Simulation summary

Within MACE-MPA-0 (machine-learned potential), Ta4InC2P (P-6m2) is found to have an elastic constant C44 of 106.5 GPa, a Poisson's ratio (Hill) of 0.285, a longitudinal wave velocity of the polycrystalline aggregate of 5.345 km s⁻¹, a transverse sound velocity vt of the polycrystalline aggregate of 2.931 km s⁻¹ and a Debye temperature derived from elastic moduli of 398.2 K.
NaMgTeI (P3m1) was studied in PET-OMAD-S (machine-learned potential), where its elastic constant C44 equals 6.41 GPa, its Poisson's ratio (Hill) equals 0.315, its longitudinal wave velocity of the polycrystalline aggregate equals 3.016 km s⁻¹, its transverse sound velocity vt of the polycrystalline aggregate equals 1.567 km s⁻¹ and its Debye temperature derived from elastic moduli equals 162.6 K.
Within PET-OMAD-S (machine-learned potential), intermetallic NbW5Mo2 (I4/mmm) is found to have an elastic constant C44 of 98.38 GPa, a Poisson's ratio (Hill) of 0.330, a longitudinal wave velocity of the polycrystalline aggregate of 5.067 km s⁻¹, a transverse sound velocity vt of the polycrystalline aggregate of 2.555 km s⁻¹ and a Debye temperature derived from elastic moduli of 339.9 K.
Ge2ScSbSe5 (R3m) was studied in rVV10, where its elastic constant C44 equals 12.37 GPa and its Poisson's ratio (Hill) equals 0.301.